Computed values

Q: What does r2SCAN on HSE06 geometries give for Nb on Zr's site next to a vacancy of O in monoclinic ZrO2 in P21/c (charge -1, spin 1, on the O site with 4 Zr at a mean 2.21 Å, about C1 symmetry, nucleus: Zr with 6 O at 2.08 to 2.20 Å, 3.31 Å from the atom with the most spin) (remark: hardly checked against measurements for such a metal; the isotropic part is numerically unsure by about 3 MHz; the isotropic part lacks core polarization; in a test radical the isotropic part was over 25% off the all-electron value)?
A: The isotropic component of the ⁹¹Zr hyperfine tensor is 9.46 MHz.

Q: What does r2SCAN on HSE06 geometries give for C on O's site next to Ga on Hf's site in HfZrO4 in Pc (polar orthorhombic phase, Hf and Zr in alternate (001) planes, charge 0, spin 1/2, on the O site with 2 Hf and 1 Zr at a mean 2.11 Å, about C1 symmetry, nucleus: Zr with 7 O at 2.03 to 2.83 Å and 1 C at 2.31 Å, 2.31 Å from the atom with the most spin) (remark: this charge is never the stable one; the isotropic part is numerically unsure by about 3 MHz; the isotropic part lacks core polarization; in a test radical the isotropic part was over 25% off the all-electron value)?
A: The isotropic component of the ⁹¹Zr hyperfine tensor is 14.1 MHz.